Simulation summary

When Sc₃Mg₇N₂ (space group P6₃/mmc, No. 194) is calculated with DFT (r2SCAN), the modulus of elasticity in shear is 47 GPa and the elastic modulus (E) is 113 GPa.
We ran DFT (r2SCAN) on ThNiSi (space group P6₃/mmc, No. 194) and found that its volume is 19.5 Å3/atom.
When Sc₂₀Zr₇N₂₆ (space group R3m, No. 160) is calculated with DFT (r2SCAN), the modulus of elasticity in shear is 167 GPa and the elastic modulus (E) is 399 GPa.
When the (0 1 1) face of scandium tantalate (space group P2₁/c, No. 14) is calculated with DFT (r2SCAN), the E_surf is 0.90 J/m2.
When Zr₂Ti₆Tc (space group P3̄1m, No. 162) is calculated with DFT (r2SCAN), the volume is 18.3 Å3/atom.
When WMoN (space group P4/nmm) is calculated with DFT (r2SCAN) (remark: with spin-orbit coupling), the formation energy ΔEcp relative to the most competing phases is 95 meV/atom.
We ran r2SCANh on Li₂InIrS₄ (space group R3̄m, No. 166) and found that its net spin moment is 0.00 Bohr magnetons per atom.
When CaV₄O₁₁ (space group C2/m, No. 12) is calculated with DFT (r2SCAN), the volume is 15.3 Å3/atom.
We ran DFT (r2SCAN) on Fe₃Pd₅ (space group Cmmm, No. 65) and found that its max. atomic moment is 3.44 μ_B, its magnetic polarization J is 1.20 T, its Fermi-level spin polarization magnitude is 56 % and its energetic preference for ferromagnetism over the lowest-lying alternative ordering is 24 meV per magnetic atom.
We ran DFT (r2SCAN) on KBaYWO6 (space group F-43m) and found that its bulk modulus is 147 GPa.
When Cs₃AsTe₄ (space group Pnma, No. 62) is calculated with r2SCANh, the volume is 47.1 Å3/atom.
We ran DD-RSH-CAM on boron phosphide (space group P6₃mc, No. 186) and found that its computed band gap is 2.02 eV. Experimentally, BP (F-43m) has a band gap of 2.0 eV (298 K).
We ran DFT (r2SCAN) on WRu3 (space group P63/mmc) and found that its bulk modulus is 335 GPa.
We ran r2SCAN+rVV10 on Rb₄Pd (space group P3̄m1, No. 164) and found that its current spin polarization P (majority minus minority) is 0.00 %, its Fermi velocity (RMS average) is 6.16 10⁵ m/s, its ħω_p (minimum over directions) is 1.40 eV, its resistivity × mean free path (ρλ) is 30.0 10⁻¹⁶ Ω m², its resistivity–mean free path product along the most favorable axis is 21.4 10⁻¹⁶ Ω m² and its ρλ figure of merit along the least favorable axis is 147.5 10⁻¹⁶ Ω m².
When La₈Ti₃W₁₃O₅₁ (space group P3m1, No. 156) is calculated with DFT (r2SCAN), the mass density is 7.52 g/cm³, the formation energy ΔEcp relative to the most competing phases is 51 meV/atom, the cohesive energy per atom is 6.75 eV/atom and the total DOS at the Fermi energy is 0.15 per eV per atom.
We ran DFT (r2SCAN) on Sc2MgTiB4N2 (space group R3m) and found that its formation enthalpy is -1.14 eV/atom.